Calculated properties

Compound & Case & Functional & Remark & Result \\
\hline
bare Rh(111) & Cl atom (bonded to Mo) of intact adsorbed MoCl5, coverage 1.01 per nm² & r²SCAN ΔSCF on r²SCAN+rVV10 geometries & not checked against measurements; includes a rearrangement of the slab; a charge-transfer final state, so the main line may lie higher & ΔBE(Cl 2p3/2) vs. Cl bonded to H in HCl(g) (adsorbate-free surface work function Φ added) -5.01 eV; electronic relaxation part of the work-function-corrected chlorine 2p3/2 XPS shift vs. Cl attached to H in HCl vapour (Φ of the adsorbate-free surface added) -4.07 eV \\
Al$_2$O$_3$(0001) (α phase, clean surface) & Cl atom (bonded to In, and to Al of the surface; one of 3 alike) of intact adsorbed InCl3, adsorption density 0.73 nm⁻² & r²SCAN ΔSCF on r²SCAN+rVV10 geometries & not checked against measurements & Cl 2p3/2 XPS chemical shift referenced to the Cl atom bonded to In in the free InCl$_3$ molecule -0.68 eV; initial-state contribution to the Cl 2p3/2 core-level shift relative to Cl bonded to In in gas-phase InCl$_3$ 0.20 eV; screening contribution to the Cl 2p3/2 binding energy shift with respect to Cl bound to In in gaseous InCl$_3$ -0.88 eV \\
bare ($\bar{1}$11) surface of monoclinic HfO$_2$ & Cl atom (in Cl3Si; bonded to Si) of the adsorbed product of the step SiCl3* → SiCl2* + Cl* (earlier: Si2Cl6 dissociates at its bond to SiCl3; SiCl3 = trichlorosilyl), adsorption density 0.76 nm⁻² & r²SCAN ΔSCF on r²SCAN+rVV10 geometries & not checked against measurements; the product may have lower forms & Cl 2p3/2 XPS chemical shift referenced to the Cl atom bonded to Si in the free Si$_2$Cl$_6$ molecule -2.16 eV; initial-state contribution to the Cl 2p3/2 core-level shift relative to Cl bonded to Si in gas-phase Si$_2$Cl$_6$ -0.99 eV; screening contribution to the Cl 2p3/2 binding energy shift with respect to Cl bound to Si in gaseous Si$_2$Cl$_6$ -1.17 eV \\
InGaZnO$_4$ (amorphous, 6.9 surface OH per nm²) & Cl atom (bonded to Ta; Cl-Ta 2.35 Å) of intact adsorbed TaCl5, adsorption density 0.86 nm⁻² & PBEsol ΔSCF on r²SCAN+rVV10 geometries & not checked against measurements; one small patch, and a learned potential made the glass; the surface is metastable, as it has a lower form; at best metastable, as a reacted form is lower; a bond of the surface opens & Cl 2p3/2 binding energy shift with respect to the mean Cl bonded to Ta in the free TaCl$_5$ molecule (5 atoms) -2.96 eV \\